With r2SCAN+rVV10, we obtain for the reaction B-N + CH3OH → B-OCH3 + H-N of one molecule with one B-N bond in H-containing amorphous SiBCN (8 at.% H, simulated as Si28B24N54C8H10) (a single bond of length 1.45 Å selected for low TS energy, target B bound to 3 N, departing N bound to 1 H plus 2 B at 104° and 118° from the bond) (remark: not checked against measurements; the glass is a bond-switching model; this glass's gap and easiest reactions may be those of defects) an initial-state energy (molecule next to the bond) referenced to the free gas and the bare glass of -0.79 eV.

Calculations on the reaction Si-O + CH3OH → Si-OCH3 + H-O of one molecule with one Si-O bond in organosilicate glass (SiCOH) with one methyl group to three Si (modelled as Si30C10O55H30) (at one 1.64 Å bond picked as typical, with the attacked Si bonded to 3 O and 1 C, and the leaving O to 2 Si at an angle of 132° to the bond) with rev-vdW-DF2 on r2SCAN+rVV10 geometries (remark: not checked against measurements; the glass is a bond-switching model) yield an initial-state energy (molecule next to the bond) referenced to the free gas and the bare glass of -0.39 eV.

Calculations on the reaction Hf-O + H2 → Hf-H + H-O of one molecule with one Hf-O bond in La2Hf2O7 glass (one site chosen for a low-lying TS, bond length 1.98 Å, attacked Hf neighbors: 6 O, leaving O neighbors: 1 Hf + 2 La, angles to the bond: 106°, 128°) with PBE0-D3(BJ) on r2SCAN+rVV10 geometries (remark: not checked against measurements; a learned potential made the glass; the search is unsure in glasses with a metal; the energy may include a settling of the glass) yield an initial-state energy (molecule next to the bond) referenced to the free gas and the bare glass of 0.14 eV.

With PBE0-D3(BJ) on r2SCAN+rVV10 geometries, we obtain for the reaction Si-C + HCl → Si-Cl + H-C of one molecule with one Si-C bond in a-SiC:H with 42 at.% H (modeled as Si40C44H60) (a 1.89-Å bond chosen so that the product is low in energy, with 4 C on the attacked Si and 1 H plus 3 Si on the leaving C at 84°, 113° and 116° to the bond) (remark: not checked against measurements; the glass is a bond-switching model) an initial-state energy (molecule next to the bond) referenced to the free gas and the bare glass of -0.01 eV.

Calculations on the reaction Sn-O + HBr → Sn-Br + H-O of one molecule with one Sn-O bond in SnO2 glass (bond selected as typical, Sn–O distance 2.05 Å, first shell of 6 O for the attacked Sn and 3 Sn for the leaving O, Sn–O–Sn angles involving the bond 102°, 130°) with rev-vdW-DF2 on r2SCAN+rVV10 geometries (remark: not checked against measurements; a learned potential made the glass; other bonds change too; the search is unsure in glasses with a metal; includes a lasting rearrangement of the glass) yield an initial-state energy (molecule next to the bond) referenced to the free gas and the bare glass of 5.10 eV.

Calculations on the reaction B-O + HBr → B-Br + H-O of one molecule with one B-O bond in borophosphosilicate glass (BPSG) with 3 B and 2 P atoms per 14 Si atoms (Si28B6P4O75 cell) (one site chosen for a low-lying TS, bond length 1.38 Å, attacked B neighbors: 3 O, leaving O neighbors: 1 B + 1 Si, B–O–Si angle: 127°) with rev-vdW-DF2 on r2SCAN+rVV10 geometries (remark: not checked against measurements; the glass is a bond-switching model) yield an initial-state energy (molecule next to the bond) referenced to the free gas and the bare glass of -0.44 eV.

Calculations on the reaction Si-O + H2 → Si-H + H-O of one molecule with one Si-O bond in SiOₓ glass (x = 1.75, simulated as Si40O70) (for a single 1.65 Å bond selected for its low transition-state energy, attacked Si coordinated by 3 O and 1 Si, leaving O by 2 Si, Si–O–Si angle 135°) with PBE0-D3(BJ) on r2SCAN+rVV10 geometries (remark: not checked against measurements; the glass is a bond-switching model) yield an initial-state energy (molecule next to the bond) referenced to the free gas and the bare glass of -0.13 eV.

Calculations on the reaction Ta-N + CH3OH → Ta-OCH3 + H-N of one molecule with one Ta-N bond in amorphous Ta3N5 (at one 1.98 Å bond picked for a low transition state, with the attacked Ta bonded to 5 N, and the leaving N to 3 Ta at angles of 95° and 159° to the bond) with r2SCAN+rVV10 (remark: not checked against measurements; a learned potential made the glass; other bonds change too; the search is unsure in glasses with a metal) yield an initial-state energy (molecule next to the bond) referenced to the free gas and the bare glass of 0.54 eV.